According to CHGNet 0.3.0 (machine-learned potential), the (001) surface of EuNiSi2 (Cmcm) (4.0 Å film) (remark: not the ground state) has a surface energy per unit area of 0.83 J/m^2.

According to PBEsol, tetragonal Ge3Sn5 (#121) has an atomic volume of 30.1 A^3/atom.

At the HSE06 level, a neutral nitrogen vacancy defect (VN) (site 1 of 3) in monoclinic Al2InN3 (#9) (36 atoms per supercell) shows a theoretical max. energy gap near EF of 2.888 eV and a theoretical E_LUMO − E_HOMO of 0.000 eV.

According to PBEsol, a neutral arsenic vacancy defect (VAs) in tetragonal Mn2BaAs2O (#123) (24 atoms per supercell) has a mean outward displacement of first-shell atoms from the defect site of 0.038 Å and a maximum host-atom displacement of 0.370 Å.

According to HSE06, phosphorus-site bismuth (BiP) in zinc-blende GaP (3.7% Bi doping) has a theoretical max. energy gap near EF of 2.033 eV and a theoretical E_LUMO − E_HOMO of 2.033 eV. In experiments on undoped GaP (zinc-blende, F-43m), the band gap is 2.3 eV (indirect).

At the OFR2 level, Ti substituting for Ge in α-cristobalite GeO2 (P41212) (1 in 8) (remark: doubtful: it includes the strain energy of another functional's geometry) shows a substitution energy E_sub of -4.16 eV.

At the PBEsol level, tellurium-site selenium (SeTe) (next to 2 Cd and 2 Hg) in monoclinic HgCd4S3Te2 (#8) (on 1 of 6 sublattice sites) shows a substitution energy E_sub of -0.33 eV.

At the HISS level, a neutral argon interstitial defect (Ar_i) in trigonal AgAu (#164) (36 atoms per supercell) (remark: doubtful) shows a DOS near EF (about ±0.4 eV) of 0.251 states/eV per atom.

At the LDA (VWN) level, TaW2Mo2Si10 (I4/mmm) shows a DOS near EF (about ±0.4 eV) of 0.177 states/eV per atom.

According to BEEF-vdW, a freestanding sheet of rhombohedral RhAg2Cl6 (#148) (thickness 1 layer) has a WF of 7.06 eV.

At the LDA level, selenium-site antimony (SbSe) (site 2 of 4) in trigonal CrMo2S2Se4 (#156) (on 1 of 16 sublattice sites) (remark: doubtful: it includes the strain energy of another functional's geometry) shows a substitution energy E_sub of 3.02 eV.

According to HSE06, tetragonal AlGaAsSb (#115) has a theoretical max. energy gap near EF of 1.200 eV and a theoretical E_LUMO − E_HOMO of 1.200 eV.

According to r2SCAN+D3(BJ)-ATM, the (11-20) surface of trigonal Ga2BP3 (#156) (thickness t = 3.6 Å) has a surface energy per unit area of 0.66 J/m^2.

According to N12, the (100) surface of monoclinic MoTa2 (#12) (thickness t = 4.0 Å) has a theoretical band-gap energy of 0.00 eV.

According to r²SCAN, monoclinic Hg4Ag8Ge4PS15 (#8) has a unit cell dimension a of 24.65 Å, a lattice parameter b of 7.926 Å and a c-axis length of 7.993 Å.

At the HSE06 level, aluminum-site silicon (SiAl) in tetragonal AlPd3 (#127) (on 1 of 8 sublattice sites) (remark: doubtful: it includes the strain energy of another functional's geometry) shows a substitution energy E_sub of 0.47 eV.